According to PBE-D3, HF + HCOOH (T = 180 °C, p = 1000 Pa) (remark: the pressure is the additive's, beside 1,000 Pa of HF) has a relative contribution of the additive-assisted pathway to the total nitride etch rate of 0.94, an additive-assisted transition-state energy on oxide of 0.03 eV, a common logarithm of the nitride etching rate in nanometres per minute of 0.74 and a log10 of the selectivity ratio in favor of nitride of 5.47.